At the r²SCAN with HSE06 band edges level, Ba on Rb's site in Rb2PdF6 in Fm-3m (remark: further charges may be stable; Its formation energy is below zero at every Fermi level, so either the crystal takes up this defect in bulk, or a competing phase that would limit it isn't listed) shows a no. of unpaired e⁻ (charge +1) of 0.00 and a no. of unpaired e⁻ (charge 0) of 1.
At the r²SCAN+rVV10 with HSE06 band edges level, interstitial Si (Si(i)) in Ba2Se4Si in P21/m shows a no. of unpaired e⁻ (charge +4) of 0.00, a no. of unpaired e⁻ (charge +2) of 0.00, a no. of unpaired e⁻ (charge 0) of 0.00, a no. of unpaired e⁻ (charge -1) of 1 and a no. of unpaired e⁻ (charge -2) of 0.00.
At the r²SCAN with HSE06 band edges level, S-site N (N(S)) in KNbS2 in P63/mmc shows a no. of unpaired e⁻ (charge 0) of 1 and a no. of unpaired e⁻ (charge -1) of 0.00.
According to r²SCAN with HSE06 band edges, Ca-site Li (Li(Ca)) in titanite-type CaGe2O5 in C2/c (remark: further charges may be stable) has a no. of unpaired e⁻ (charge 0) of 1 and a no. of unpaired e⁻ (charge -1) of 0.00.
At the r²SCAN with HSE06 band edges level, O on P's site in Cd2GeSiP4 in I-4 shows a no. of unpaired e⁻ (charge +1) of 0.00, a no. of unpaired e⁻ (charge 0) of 1 and a no. of unpaired e⁻ (charge -1) of 0.00.
According to r²SCAN+rVV10 with HSE06 band edges, interstitial O (O(i)) in anti-CdCl2-type cesium monoxide (remark: further charges may be stable) has a no. of unpaired e⁻ (charge 0) of 0.00, a no. of unpaired e⁻ (charge -1) of 1 and a no. of unpaired e⁻ (charge -2) of 0.00.
At the r²SCAN with HSE06 band edges level, Ge-site Al (Al(Ge)) in clinopyroxene CaGe2O6Zn (remark: further charges may be stable) shows a no. of unpaired e⁻ (charge +1) of 0.00, a no. of unpaired e⁻ (charge 0) of 1 and a no. of unpaired e⁻ (charge -1) of 0.00.
According to r²SCAN with HSE06 band edges, Ge-site Al (Al(Ge)) in γ-trigermanium tetranitride (site 16d at 0.5 0.5 0.5) (remark: further charges may be stable) has a no. of unpaired e⁻ (charge 0) of 1 and a no. of unpaired e⁻ (charge -1) of 0.00.